Computed values

| formula | symmetry | system | theory | result | observed |
|---|---|---|---|---|---|
| NbCu₇ | Fm3̄m, cubic | - | HSE06 | calculated Eg 0.00 eV | - |
| tetragonal CaTiO3 | I4/mcm | +1.5% uniaxial strain along [110], other dimensions held | CAM-B3LYP | calculated Eg^dir 6.856 eV | unstrained CaTiO3 (orthorhombic perovskite, Pnma): smallest direct gap 3.5 eV (Gamma-Gamma, approximate) |
| Ba2SnTiO6 | Fm-3m | -4.5% uniaxial strain along [110], other dimensions held | rigid-ion Morse (force field) | E_strained − E_unstrained 27.51 meV atom⁻¹; uniaxial tensile stress (negative in compression) -15.43 GPa | - |
| USb₂ | P4/nmm, tetragonal | +1% uniaxial strain along [100] | WC | calculated Eg 0.00 eV | unstrained USb2 (P4/nmm): band gap 0 eV (a metal, no gap) |